DFT results

When cubic calcium lanthanum phosphide (Ca3LaP3) (P2_13) is calculated with r2SCAN, the ωLO,max is 328 cm-1.
We ran r²SCAN and HSE06 on orthorhombic NaEuGeO4 (Pnma) and found that its ωLO,max is 831 cm-1.
When monoclinic Lu(SeO3)F (P2_1/c) is calculated with r2SCAN, the ωLO,max is 872 cm-1.
We ran PBEsol+U on cubic calcium ruthenium oxide (Ca6RuO8) (Fm-3m) and found that its ωLO,max is 583 cm-1.
When BaCaTa2O7 (Immm) is calculated with r2SCAN, the ωLO,max is 865 cm-1.
When monoclinic praseodymium yttrium sulfide (PrY3S6) (P2_1/m) is calculated with r2SCAN, the ωLO,max is 362 cm-1.
We ran r²SCAN and r²SCAN+rVV10 on monoclinic SI2O6 (C2/c) and found that its ωLO,max is 1148 cm-1.
We ran r²SCAN+U and HSE06 on monoclinic gallium vanadium fluoride (GaVF4) (C2/c) and found that its ωLO,max is 625 cm-1.
When α-FeP4 is calculated with r2SCAN, the ωLO,max is 521 cm-1.
We ran r²SCAN+U and r²SCAN+U+rVV10 on monoclinic K2Mo2O5(C2O4)2·2H2O (P2_1/c) and found that its ωLO,max is 3437 cm-1.
When orthorhombic AlSbSe3 (Cmc2_1) is calculated with r²SCAN and r²SCAN+rVV10, the ωLO,max is 438 cm-1.
We ran r²SCAN and HSE06 on rhombohedral magnesium indium chromium sulfide (Mg2InCr3S8) (R-3m) and found that its ωLO,max is 407 cm-1.
When orthorhombic InAsS3 (Pnma) is calculated with r²SCAN and r²SCAN+rVV10, the ωLO,max is 366 cm-1.
We ran r2SCAN on tetragonal cesium platinum hydride (Cs2PtH4) (P4_2/mnm) and found that its ωLO,max is 1707 cm-1.
When rhombohedral bismuth manganese telluride (Bi6MnTe10) (R-3m) is calculated with r²SCAN+rVV10 and PBEsol+U, the ωLO,max is 156 cm-1.
When rhombohedral BaCo(SeO4)2 (R-3) is calculated with r²SCAN+U and HSE06, the ωLO,max is 902 cm-1.
We ran r²SCAN and r²SCAN+rVV10 on monoclinic Li2B2O4(OH)4 (P2_1/c) and found that its ωLO,max is 3593 cm-1.
When KNaTe (Pnma) is calculated with r²SCAN and r²SCAN+rVV10, the ωLO,max is 191 cm-1.
We ran r²SCAN and r²SCAN+rVV10 on tetragonal bismuth gallium selenide (BiGa2Se4) (P4/nnc) and found that its ωLO,max is 296 cm-1.
When apatite-type Ba5Os3O15Cl is calculated with r²SCAN and HSE06, the ωLO,max is 946 cm-1.
We ran r2SCAN on rhombohedral calcium hafnium oxide (Ca2Hf7O16) (R-3) and found that its ωLO,max is 745 cm-1.
When CrSbF4 (Pmn21) is calculated with r²SCAN+U and HSE06, the ωLO,max is 640 cm-1.
When tetragonal niobium cobalt aluminum antimonide (Nb2Co2AlSb) (I-42d) is calculated with r2SCAN, the ωLO,max is 350 cm-1.
When orthorhombic DySI (Pmmn) is calculated with r²SCAN and r²SCAN+rVV10, the ωLO,max is 337 cm-1.
We ran r²SCAN+U and HSE06 on wurtzite CoO (P6_3mc) and found that its ωLO,max is 598 cm-1. Measurements on CoO (Fm-3m) find a zone-centre LO phonon of 546 cm⁻¹.
When trigonal barium zinc niobium oxide (Ba3ZnNb2O9) (P-3m1) is calculated with r2SCAN, the ωLO,max is 787 cm-1.
We ran r²SCAN and PBEsol+U on cubic lanthanum copper oxide (LaCu7O12) (Im-3) and found that its ωLO,max is 609 cm-1.
We ran r²SCAN+U and HSE06 on tetragonal zinc manganese tin oxide (ZnMnSnO4) (P4_122) and found that its ωLO,max is 657 cm-1.
When LiNbO3-type MgSnO3 is calculated with r2SCAN, the ωLO,max is 728 cm-1.
When cubic sodium platinum hydride (Na2PtH6) (Fm-3m) is calculated with r2SCAN, the ωLO,max is 1886 cm-1.
We ran r²SCAN and r²SCAN+rVV10 on rhombohedral sodium yttrium selenide (NaYSe2) (R-3m) and found that its ωLO,max is 244 cm-1.
When Sr3ScRhO6 (R-3c) is calculated with r2SCAN, the ωLO,max is 639 cm-1.